DFT results

DFT (r2SCAN) predicts that a Si dangling bond (backed by two O and one Si) near the interface of SiO2 on Si(110) (1.4 Å into the amorphous SiO2 from interface 1, total charge 0, reaction: Si-H + NH3 → Si-NH2 + H2) (remark: one path at one site in one model; an end point may not be fully relaxed; more than one step, with one saddle converged; not checked against measurements) has a TS energy vs. isolated neutral passivated site + NH3(g) of 1.69 eV.
hybrid DFT (HSE06) predicts that a near-interface Si dangling bond backed by three O, SiO2 on Si0.75Ge0.25(110) strained to Si (4.3 Å into the amorphous SiO2 from interface 2, total charge 0, reaction: Si-H + NH3 → Si-NH2 + H2) (remark: one path at one site in one model; an end point may not be fully relaxed; may include a change elsewhere in the stack; more than one step, with one saddle converged; not checked against measurements) has a TS energy vs. isolated neutral passivated site + NH3(g) of 1.81 eV.